Simulation summary

When the (210) surface of Ni2TiO4 (Fd-3m) is calculated with r²SCAN (remark: may be polar), the surface formation energy is 1.67 J m-2. When GeTe<sub>2</sub> (P-3m1) is calculated with vdW-DF-cx, the magnetic moment is 0.00 Bohr magnetons per atom.